{"compound": "ordered Mg0.25Cd0.25Hg0.5Te", "space_group": "R3m", "method": "hybrid DFT (HSE06)", "calculated band-gap energy [eV]": 0.70}